Formula; Symmetry; Functional; Result
Nb2V5W4; P-1; r2SCAN meta-GGA; "C44 58.4 GPa; C55 87.0 GPa; C66 82.2 GPa; C14 0.0 GPa; C15 0.5 GPa; C16 5.5 GPa"
CoV3(PO4)6; P1; r2SCAN+U; "C24 -7.2 GPa; C25 -3.4 GPa; C26 0.7 GPa; C34 0.9 GPa; C35 -1.0 GPa; C36 -0.6 GPa"
Zr2As3Se; P4mm; r2SCAN meta-GGA; "C11 187 GPa; C12 94.4 GPa; C13 66.5 GPa; C33 220 GPa; C44 61.9 GPa; C66 81.8 GPa"
Ba2MnS3F2; Pnma; r2SCAN meta-GGA; "C11 72.5 GPa; C12 35.6 GPa; C13 21.3 GPa; C22 87.6 GPa; C23 35.2 GPa; C33 58.9 GPa"
V3Ni5; Cmmm; r2SCAN meta-GGA; "C11 270 GPa; C12 145 GPa; C13 187 GPa; C22 332 GPa; C23 181 GPa; C33 252 GPa"
HfNb2As; Cmcm; r2SCAN meta-GGA; "C11 260 GPa; C12 113 GPa; C13 124 GPa; C22 274 GPa; C23 114 GPa; C33 294 GPa"
Sr2MgZn2; C2/c; r2SCAN meta-GGA; "C44 12.4 GPa; C55 15.4 GPa; C66 9.8 GPa; C15 -2.3 GPa; C25 -2.5 GPa; C35 4.7 GPa"
C23H30O9; P1; r2SCAN+rVV10; "C11 22.3 GPa; C12 8.1 GPa; C13 6.0 GPa; C22 15.7 GPa; C23 7.2 GPa; C33 15.1 GPa"